Q: What does HSE06 ΔSCF on r2SCAN+rVV10 geometries give for a Hf atom (in C9H17HfN2O3; bonded to 2 N and 3 C, and to 2 O of the surface) of the adsorbed product of the step O-Hf(C5H5)(NMe2)2* + O3 → O-Hf(NMe2)2(C5H5O3)* (earlier: HfCp(NMe2)3 binds at O-H and loses NMe2 as HNMe2) on hydroxylated m-HfO₂(1̄11) slab with 2.3 singly coordinated and 2.3 bridge-bonded OH groups per nm² of surface (coverage 0.76 per nm²) (remark: its lab check passed, but had no case like this; its calibration, in a metal, may not carry over; the product may have lower forms; less sure for a transition metal in a compound)?
A: The Hf 4f7/2 XPS peak position on a binding-energy scale zeroed at the adsorbate-free surface's vacuum level and calibrated with one measured line is 20.75 eV.